Computed values

Task: estimate the DFT-PBE result for monoclinic Zn2HgO3 (space group C2).
Answer: mean Hg-site bond distance (CN = 4) 2.283 Å